Q: What does WC give for a neutral missing Zn atom (site 3 of 3) in PdZn3 (C2/m) (32-atom supercell)?
A: The near-Fermi-level density of states (DOS, window half-width ≈ 0.4 eV) is 0.306 states/eV per atom.

Task: estimate the r2SCAN+SOC result for neutral antisite Pt on the Y sublattice (6-fold site) in Y2Pt5Cu5 (Pmmm) (24-atom supercell).
Answer: near-Fermi-level density of states (DOS, window half-width ≈ 0.4 eV) 0.515 states/eV per atom

Q: What does DFT (PBEsol) give for Na5CuN2 (I4/mmm)?
A: The near-Fermi-level density of states (DOS, window half-width ≈ 0.4 eV) is 0.476 states/eV per atom.

Task: estimate the r2SCAN+D3(BJ) result for ZrNbMoN3 (P-3m1).
Answer: near-Fermi-level density of states (DOS, window half-width ≈ 0.4 eV) 0.391 states/eV per atom

Task: estimate the TM result for neutral antisite Te on the Pd sublattice (6-fold site) in MgPd7As2Te2 (I4/mmm) (24-atom supercell).
Answer: near-Fermi-level density of states (DOS, window half-width ≈ 0.4 eV) 0.398 states/eV per atom

Q: What does HSE06 hybrid DFT give for a neutral Ba interstitial in BaScP2O8 (P-3m1) (36-atom cell)?
A: The near-Fermi-level density of states (DOS, window half-width ≈ 0.4 eV) is 0.443 states/eV per atom.

Task: estimate the TASK result for neutral antisite Zn on the Ge sublattice in Ag2ZnGeTe4 (I-42m) (32-atom supercell).
Answer: near-Fermi-level density of states (DOS, window half-width ≈ 0.4 eV) 0.322 states/eV per atom

Q: What does DFT-LDA give for AgCuAl4 (P3m1)?
A: The near-Fermi-level density of states (DOS, window half-width ≈ 0.4 eV) is 0.320 states/eV per atom.

Q: What does r2SCAN meta-GGA give for a neutral Si vacancy (next to 1 Ge, 2 Si and 1 Sn) in Si4GeSn3 (Cmm2) (32-atom cell)?
A: The near-Fermi-level density of states (DOS, window half-width ≈ 0.4 eV) is 0.199 states/eV per atom.

Task: estimate the mBEEF result for Fe-site Mn (next to 4 Co, 4 Fe and 4 Pd) in Fe5Co2Pd2Ni (P4/mmm) (20% Mn doping).
Answer: near-Fermi-level density of states (DOS, window half-width ≈ 0.4 eV) 0.604 states/eV per atom, spin polarisation of the electronic states near the Fermi level -55.42 %, total magnetic moment per cell 20.8 Bohr magnetons and highest spin magnetic moment among all atomic sites 3.778 Bohr magnetons

Task: estimate the r2SCAN+D3(BJ)-ATM result for Sn-site Bi in Ca3PtGa3Sn2 (P31m) (site fraction 1/6).
Answer: near-Fermi-level density of states (DOS, window half-width ≈ 0.4 eV) 0.287 states/eV per atom

Q: What does r2SCAN+SOC give for a neutral missing Pd atom in CaPdAlSi2 (I-4m2) (45-atom supercell)?
A: The near-Fermi-level density of states (DOS, window half-width ≈ 0.4 eV) is 0.207 states/eV per atom.